Computed values

Ti₃Cd₂ (#164), face: (0 0 1); r2SCAN, with faces that a learned potential relaxed and DFT didn't; E_form of a 5 nm particle from MLFF-relaxed slabs not re-relaxed in DFT: 0.239 eV/atom